Relaxed structures from a DFT study of a free-standing 0.79 nm thick (100) film of PtAl2 (Fm-3m); 5 atomic layers, both faces Al-terminated

They can include metastable forms, forms that only their symmetry keeps from distorting, and reference structures, such as a clean host or a free molecule. Many lattices were held, and may come from another functional.

A film (6 Al and 2 Pt atoms), relaxed in PBEsol:
8
Lattice="4.172 0 0 0 4.172 0 0 0 20.9" pbc="T T F"
Al 2.086 0 7.591
Al 0 2.086 7.591
Pt 2.086 2.086 8.921
Al 2.086 0 10.45
Al 0 2.086 10.45
Pt 0 0 11.979
Al 2.086 0 13.309
Al 0 2.086 13.309

A film (6 Al and 2 Pt atoms), relaxed in r2SCAN:
8
Lattice="4.172 0 0 0 4.172 0 0 0 20.9" pbc="T T F"
Al 2.086 0 7.594
Al 0 2.086 7.594
Pt 2.086 2.086 8.91
Al 2.086 0 10.45
Al 0 2.086 10.45
Pt 0 0 11.99
Al 2.086 0 13.306
Al 0 2.086 13.306
